DFT results

* wurtzite aluminum nitride [No. 186], aluminum-site tantalum, total spin moment of 0 μB in the +2 charge state and 1 μB in the +1 charge state: r²SCAN (remark: from an extrapolated curve; such barriers missed their lab check, and real ones can be far lower) classical capture barrier from the configuration-coordinate curves (electron capture at charge +2) 0.65 eV
* reaction Al(N(CH3)2)2(Cp)* → Al(N(CH3)2)(Cp)* + N(CH3)2* on Al-terminated D023-ZrAl3(110): harmonic transition-state theory on rev-vdW-DF2 (remark: this method missed its lab check on barriers) log10 of the forward rate constant in s⁻¹ (200 °C) 8.7, log10 of the forward rate constant in s⁻¹ (300 °C) 9.5, log10 of the forward rate constant in s⁻¹ (400 °C) 10.1, log10 of the backward rate constant in s⁻¹ (300 °C, per site at unit coverages) 3.2, log10 of the reaction probability per collision from the gas (300 °C) 0.0
* a free-standing (100) film of 6 cation layers cut from non-polar orthorhombic (Pbcn) Hf0.5Zr0.5O2, indexed on a 4.9 × 5.7 × 5.2 Å cell, Hf and Zr in alternate planes, with 1 × (O replaced by NH) on each face per 30 Å² cell: r2SCAN+rVV10 (remark: not checked against measurements; the bare film is only metastable; it may have no barrier to the lower form; only metastable) energy change from the bare film (per O replaced by NH, taking up NH3 and giving off H2O, negative if favorable) 1.119 eV
* amorphous InGaZnO4 (cooled at 270 K/ps), O atom (bonded to 2 In and 1 Ga; 3.28 Å from the defect) at an O vacancy with one H 3.0 Å away (charge -1; as H on metal; the missing O was bonded to 1 In, 1 Ga and 1 Zn; the metals nearest to the vacant site are Zn at 1.6 Å, In at 2.0 Å, Ga at 2.5 Å, Zn at 3.1 Å and Zn at 3.5 Å): LAK on r2SCAN geometries (remark: such values missed their lab check; a learned potential made the glass; it may ionize in a larger cell; metals trap two of the electrons, and in HSE06 such forms are almost never as stable as charge +1; includes a lasting rearrangement of the glass) quadrupole coupling C_Q of ¹⁷O 3.88 MHz
* SiH3CH3 adsorbed on Si-terminated PtSi(011) (axes b < a < c) precovered with 7.6 F per nm², supercell area of 1.58 nm²: RPBE//rev-vdW-DF2 (remark: the same calculation in rev-vdW-DF2 missed its lab check on clean surfaces; the surface itself rearranges; the layer rearranges into a lower form than its reference; it may split as it lands; the layer has a lower arrangement that the search missed; may include a further rebuilding of the surface; it binds differently on the clean surface) change in adsorption energy from the clean surface (positive if weaker) 0.09 eV
* carbon-doped polar orthorhombic ZrO2 (space group Pca2_1), C on 3.12% of anion sites, compensating V_O on 3.12% of O sites, zero stress, Zr32C2O60 supercell, homogeneous switching with the polar and spacer layers exchanging roles: r2SCAN+rVV10 (remark: not checked against measurements) switching barrier 45.7 meV per formula unit, energy of the reversed state relative to the start, with the dopants left in place 44.8 meV per formula unit, spontaneous polarization (half the charge switched along c) 44.4 μC/cm²
* amorphous In2O3, O atom (bonded to 4 In at 2.09 to 2.45 Å), defect-free, quenched sample 7: r²SCAN (remark: such values missed their lab check; a learned potential made the glass; the sign means little, as η is near 1) quadrupole coupling C_Q of ¹⁷O -2.77 MHz, field-gradient asymmetry η 0.94
* bond scission in SiFI3* yielding SiFI2* + I* on Si-terminated HfSi(210) (axes chosen so that b < c < a): harmonic transition-state theory on rev-vdW-DF2 (remark: this method missed its lab check on barriers; an adsorbate has partly split; it probably has a faster way to split; no saddle, as the path falls straight to the products) log10 of the forward rate constant in s⁻¹ (200 °C) 11.7, log10 of the forward rate constant in s⁻¹ (300 °C) 11.7, log10 of the forward rate constant in s⁻¹ (400 °C) 11.8
* Mg diffusion along the [1-100] symmetric tilt boundary with a (11-22) boundary plane in hcp Ru: r²SCAN (remark: this method missed its lab check) energy of the substitutional Mg above the most stable state of Mg there 0.00 eV, energy of the pair of substitutional Mg and a vacancy on Ru sites above the most stable state of Mg there 1.94 eV
* clean Ir(111) single-crystal surface, ordered monolayer of the thiol C12H10S (R-SH → RS* + ½ H2, R = biphenyl-4-yl), molecular coverage 3.93 nm⁻², 2 per periodic cell: optB88-vdW on rev-vdW-DF2 geometries (remark: this kind of calculation missed its lab check; such changes were mostly too negative; noisy by about 0.05 eV) change in work function on coating -1.94 eV
* amorphous HfO2 with 6.7 OH groups/nm², C atom (in C5HF6O2; bonded to 3 F and C; one of 2 alike) of reacted hexafluoroacetylacetone (enol) (split into C5HF6O2 (on Hf) and H (on O)), coverage = 0.84/nm2: r2SCAN ΔSCF on r2SCAN+rVV10 geometries (remark: not checked against measurements; one small patch, and a learned potential made the glass; other products may be lower) core-level C 1s binding-energy shift (relative to C bonded to 3 F and C in gaseous Hhfac, a mean over 2 such atoms) -2.05 eV, initial-state part of the C 1s shift (relative to C bonded to 3 F and C in gaseous Hhfac, a mean over 2 such atoms) -0.94 eV, final-state (screening) part of the C 1s shift (relative to C bonded to 3 F and C in gaseous Hhfac, a mean over 2 such atoms) -1.11 eV
* hydroxylated anatase TiO2(001) surface (4.7 terminal OH/nm²), surface O atom (bonded to 2 Ti; 1.4 Å below the adsorbate-free surface's top heavy atom) beside intact adsorbed butanal, coverage = 0.78/nm2: PBEsol ΔSCF on r2SCAN+rVV10 geometries (remark: the real surface's full reconstruction is left out; at best metastable, as a reacted form is lower; a bond of the surface opens) core-level O 1s binding energy (from the vacuum level of the adsorbate-free surface, calibrated to one measured line) 535.68 eV, core-level O 1s binding-energy shift (relative to the substrate's own line) -0.01 eV